Computed values

| Formula | Symmetry | System | Method | Mean density of states in a window of roughly ±0.4 eV centred on EF [states/eV per atom] |
|---|---|---|---|---|
| orthorhombic LaTeO | Cmce | - | DFT-r2SCAN | 0.176 |
| Ti2AlC MAX phase | P63/mmc | O on the C site, 1-in-8 replacement | DFT-PBEsol | 0.407 |